Calculated properties

Calculations on an ordered monolayer of the amine C4H11N (R-NH2 → RNH2*, R = butyl) on bare NiAl(110) (3.46 molecules per nm², 2 per cell) with rev-vdW-DF2 (remark: not checked against measurements) yield a reaction energy per molecule (from the uncoated surface and the gas, negative if favourable) of -1.13 eV, a reaction energy per area (from the uncoated surface and the gas, negative if favourable) of -3.9 eV/nm² and a work function of the uncoated surface of 4.91 eV.

Calculations on Rh on Si's site in diamond cubic Si in Fd-3m (neutral, 1 unpaired electron, 1e20 defects/cm³) with PBEsol (partly with r²SCAN force constants) + T-matrix and Boltzmann transport (remark: the same calculation in r2SCAN missed its lab check; leaves out scattering by the defect's spin or reorientation; rough, as its electronic state depends on the k-points) yield a mean phonon-defect scattering rate from the force-constant change alone (1 THz) of 2.4 ns⁻¹, a mean phonon-defect scattering rate from the force-constant change alone (1.5 THz) of 27 ns⁻¹, a mean phonon-defect scattering rate from the force-constant change alone (2 THz) of 400 ns⁻¹, a mean phonon-defect scattering rate from the force-constant change alone (3 THz) of 86 ns⁻¹, a mean phonon-defect scattering rate from the force-constant change alone (4 THz) of 95 ns⁻¹ and a mean phonon-defect scattering rate from the force-constant change alone (6 THz) of 94 ns⁻¹.